Computed values

PBEsol ΔSCF on r2SCAN+rVV10 geometries gives a surface Co atom (bonded to 9 Co, and to W of the adsorbate; 0.2 Å below the adsorbate-free surface's top heavy atom) beside reacted WCl6 (split into Cl4W (on Co) and 2 × Cl (on Co)) on clean Co(0001) (coverage 1.19 per nm²) (remark: its lab check passed, but had no case like this; other products may be lower; about the mean of a spin-split line) a Co 2p3/2 relative binding energy (substrate line set to zero) of 0.33 eV.